orthorhombic Gd2WO6 in P2_12_12_1, No. 19; r2SCAN; nearest-neighbour bond length d(W–O): 1.85 angstrom; nearest-neighbour bond length d(Gd–O): 2.26 angstrom
monoclinic Ba2MgSi2O7; r2SCAN; nearest-neighbour bond length d(Si–O): 1.61 angstrom; nearest-neighbour bond length d(Mg–O): 1.95 angstrom; nearest-neighbour bond length d(Ba–O): 2.70 angstrom
monoclinic CrPSe3 in P2_1/m, No. 11; r2SCAN+rVV10; P–P nearest-neighbor distance: 2.24 angstrom; nearest-neighbour bond length d(P–Se): 2.24 angstrom; nearest-neighbour bond length d(Cr–Se): 2.48 angstrom
orthorhombic ZrAu3 in Pmmn, No. 59; r2SCAN; Au–Au nearest-neighbor distance: 2.87 angstrom; nearest-neighbour bond length d(Zr–Au): 2.89 angstrom
BaSnO2 in P21/c; r2SCAN; nearest-neighbour bond length d(Sn–O): 2.05 angstrom; nearest-neighbour bond length d(Ba–O): 2.72 angstrom
rhombohedral SrZnSbBr in R-3m, No. 166; r2SCAN+rVV10; nearest-neighbour bond length d(Zn–Sb): 2.70 angstrom; nearest-neighbour bond length d(Sr–Br): 3.03 angstrom
monoclinic C10Cl8 in P2_1/c, No. 14; r2SCAN+rVV10; C–C nearest-neighbor distance: 1.38 angstrom; nearest-neighbour bond length d(C–Cl): 1.71 angstrom
hollandite-type AgMn4O8; r2SCAN; nearest-neighbour bond length d(Mn–O): 1.86 angstrom; nearest-neighbour bond length d(Ag–O): 2.42 angstrom
orthorhombic Ca6AgAu2 in Immm, No. 71; r2SCAN; nearest-neighbour bond length d(Ca–Au): 2.95 angstrom; nearest-neighbour bond length d(Ag–Au): 3.13 angstrom; nearest-neighbour bond length d(Ca–Ag): 3.29 angstrom
monoclinic CaGa4O7 in C2/c, No. 15; r2SCAN; nearest-neighbour bond length d(Ga–O): 1.80 angstrom; nearest-neighbour bond length d(Ca–O): 2.31 angstrom
orthorhombic Sr2LaTa3O11 in Immm, No. 71; r2SCAN; nearest-neighbour bond length d(Ta–O): 1.86 angstrom; nearest-neighbour bond length d(Sr–O): 2.49 angstrom; nearest-neighbour bond length d(La–O): 2.61 angstrom
Chevrel-phase TbMo6S8; r2SCAN; nearest-neighbour bond length d(Mo–S): 2.40 angstrom; nearest-neighbour bond length d(Tb–S): 2.71 angstrom
monoclinic SrTeO3 in P2_1/c, No. 14; r2SCAN; nearest-neighbour bond length d(Te–O): 1.86 angstrom; nearest-neighbour bond length d(Sr–O): 2.53 angstrom
Mn2N in Cmcm; r2SCAN; nearest-neighbour bond length d(Mn–N): 1.96 angstrom
orthorhombic BaSr2Ir in Cmcm, No. 63; r2SCAN+rVV10; nearest-neighbour bond length d(Ba–Ir): 3.02 angstrom; nearest-neighbour bond length d(Sr–Ir): 3.13 angstrom
tetragonal CaPt2O4 in P4_2/mmc, No. 131; r2SCAN; nearest-neighbour bond length d(Pt–O): 1.98 angstrom; nearest-neighbour bond length d(Ca–O): 2.47 angstrom